compound & space group & method & result \\
\hline
AgBi2F12 & P-1 & r2SCAN+rVV10 & K/G 2.43; vl 2.52 km s⁻¹; vt 1.30 km s⁻¹; Debye-averaged speed of sound 1.46 km s⁻¹; T_Debye 179 K; theoretical minimum κL 0.49 W/m·K \\
MnFeRhAl & P-4m2 & r2SCAN & Al 3p orbital occupancy per atom 2.5; aluminum 3p band centre (filled states only, Fermi level at zero) -3.72 eV \\
GaTa2F11 & Ibam & r2SCAN & density-of-states mass of conduction electrons 5.3 m_e; effective density of states for electrons at room temperature 3.1e+20 cm^-3; energy separation between the two lowest conduction bands 0.07 eV; mh* 2.5 m_e; mdh* 2.7 m_e; effective density of states for holes at room temperature 1.1e+20 cm^-3 \\
Ni3Ir & Pmm2 & r2SCAN & reflectance at 450 nm 68 %; reflectance at 550 nm 69 %; reflectance at 633 nm 70 %; reflectance at 650 nm 70 % \\
Cs2SbBr5 & I4mm & r2SCAN+rVV10 & EFG tensor eigenvalue Vzz for Cs 2.96 ×10²¹ V/m²; asymmetry parameter η of the Cs EFG tensor 0.12; magnitude of the Cs quadrupole coupling constant 0.246 MHz; highest pure quadrupole resonance frequency of cesium 0.053 MHz; EFG tensor eigenvalue Vzz for Sb -14.0 ×10²¹ V/m²; asymmetry parameter η of the Sb EFG tensor 0.00 \\
Ac3Re2O10 & C2/m & r2SCAN & nearest-neighbour bond length d(Re–O) 1.87 Å; nearest-neighbour bond length d(Ac–O) 2.48 Å \\
LiBaPu2Br8 & P2/m & r2SCAN+rVV10 & magnetic moment on the plutonium atom 5.19 μ_B \\
BaLa2RuO7 & P21/c & r2SCAN & C46 -1.8 GPa \\
K2CmF7 & C2/c & r2SCAN & Cm spin moment magnitude (with SOC) 4.81 μ_B; spin contribution to the total magnetic moment with SOC 4.81 μB per formula unit \\
Li2ZnCoF6 & R3 & r2SCAN+U & E above hull 13 meV/atom; D_calc 4.08 g cm⁻³ \\
Ag2CrF5 & Immm & r2SCAN+U & pressure derivative of the band gap -7.9 meV/GPa; calculated change in band gap per unit volumetric strain 0.50 eV; calculated change in the smallest direct energy gap per unit volumetric strain 0.50 eV; volume dependence of the magnetic moment, ∂ln m/∂ln V 0.03; inverse volume compressibility 62.7 GPa \\
Ac2O2S & P-3m1 & HSE06 & calculated energy band gap 4.1 eV \\
Mn2CrSe6 & C2/m & r2SCAN+rVV10 & magnetization 0.50 T; spin polarization at the Fermi level 45 % \\
CaLa2InN & P4/mmm & r2SCAN+rVV10 & real part of the dielectric constant at a wavelength of 633 nm 5.8; ε″(633 nm) 17 \\
KPuTiO6 & P-31c & r2SCAN & in-plane (ab) hole effective mass 10 m_e; mh* (∥ c) 11 m_e \\
HoCu2Si2 & I4/mmm & r2SCAN & C11 227 GPa; C12 60.4 GPa; C13 88.7 GPa; C33 223 GPa; C44 96.3 GPa; C66 69.4 GPa \\